First-principles data

otherwise H-passivated 4H-SiC (11-20) surface, reaction GeH4(g) → GeH3* + H* (dissociative adsorption; GeH3 goes to the C atom and H to the Si atom) at two bonded surface atoms (bare Si and bare C), cell area 1.07 nm²
functional: r2SCAN+rVV10
remark: charges from the smooth valence density
Bader charge of the reacting C atom at the transition state: -2.62 e
Bader charge of the reacting Si atom at the transition state: 2.72 e
Bader charge of the reacting Ge atom at the transition state: 1.33 e
Bader charge of the reacting H atom at the transition state: -0.57 e